CuGa<sub>2</sub>AsSe<sub>2</sub> (#119) by GW (G0W0@HSE06) => computed band gap 1.18 eV
cubic perovskite AgZnF<sub>3</sub> by GW (G0W0@r²SCAN) => computed band gap 5.50 eV
Sr<sub>3</sub>Cu<sub>2</sub>Zn<sub>2</sub>As<sub>4</sub> (#164) by GW (G0W0@HSE06) => computed band gap 0.79 eV
ZnCr<sub>5</sub>Se<sub>8</sub> (#216) by HSE => computed band gap 0.22 eV